DFT results

crystal; space group; system; method; remark; result
gas-phase dissociation AlMeI⁺ → AlI + CH3⁺; -; -; ωB97M-V//ωB97X-D3(BJ); not checked against measurements; D(0 K) 4.53 eV
wurtzite Zn0.67Mg0.33O:Zr with 2.08% cation-site substitution and 2.08% of cation sites vacant for charge compensation; -; σ = 0, single SQS configuration, Zn30Mg16ZrO48; r2SCAN+rVV10; -; "average AIM (Bader) charge of Zn 1.28 e; average AIM (Bader) charge of Mg 1.74 e; average AIM (Bader) charge of Zr 2.58 e; average AIM (Bader) charge of O -1.43 e"
HfO2; Pca21; interstitial Co; G₀W₀@r2SCAN + r2SCAN relaxation energies; "a lower state may be missing; less sure for a partly filled d or f shell; the host's gap may be too narrow; not converged with the cell's size; not checked against measurements"; "(3+/2+) triple donor level above the valence band 2.05 eV; (0/−) acceptor level above the valence band 5.09 eV"
amorphous In-Zn oxide (In:Zn = 1:3); -; "H atom (neighbours Zn at 1.69 Å (which has 3 O), Zn at 1.70 Å (3 O), In at 2.44 Å (5 O); nearest O at 2.94 and 3.05 Å) at an O vacancy holding two H (charge +2; as one H on metal and a hydroxyl; the missing O was bonded to 1 In and 3 Zn; nearest metals Zn at 1.9 Å, Zn at 1.9 Å, In at 2.4 Å, Zn at 2.5 Å and Zn at 3.0 Å)"; HSE06 on r2SCAN geometries; "such values missed their lab check, which had only other elements; a learned potential made the glass; the sign means little, as η is near 1"; "²H quadrupole coupling constant C_Q -0.045 MHz; ηQ 0.97"